Formula	Case	Theory	Normal kinetic energy of GeF at 174.07 fs [eV]	Normal kinetic energy of GeF at 219.84 fs [eV]
pristine Ge(100) in the p(2×2) buckled-dimer reconstruction after an uptake of 3.1 F atoms nm⁻²	recoil ejection of GeF from the surface, T = 0 K, supercell area 1.28 nm², one trajectory following a 5.666 eV outward normal recoil of the whole GeF species, with its Ge atom 1.67 Å deeper than the topmost atom and 3 Ge–Ge bonds to the surface	r2SCAN molecular dynamics	0.66	0.48